Calculated properties

According to r²SCAN, Mo diffusion along the coincidence interface of Ru(0001) with β-Si3N4(0001) (matched at 25:3 surface cells, rotated by 30°, Si3N4 strained by 2.6% and 2.6%) (remark: this method missed its lab check; an idealized interface) has an E(substitutional Mo) − E(most stable Mo state there) of 0.00 eV, a substitutional molybdenum–ruthenium vacancy pair energy relative to the most stable molybdenum state there of 1.11 eV and an interstitial or interstitialcy Mo defect energy, with the most stable Mo state there as zero of 1.70 eV.